Q: What does transition-state theory on r2SCAN+rVV10 (no better than guessing on published processes) give for the initial uptake of bis(hexafluoroacetylacetonato)copper with no inhibitor on bare Ru(0001) surface relative to amorphous SiO2 with 4.1 OH nm⁻² (P_prec = 10 Pa) (remark: this method missed its lab check on sticking probabilities; first steps on ideal surfaces, not a film's selectivity; one patch of a glass that a learned potential made; the slab has a lower form; this approach missed its lab check on selectivity; uptake on Ru(0001) may be too high)?
A: The orders of magnitude by which uptake on Ru(0001) is faster than on SiO2 at 250 °C is 2.9 and the orders of magnitude by which uptake on Ru(0001) is faster than on SiO2 at 350 °C is 3.1.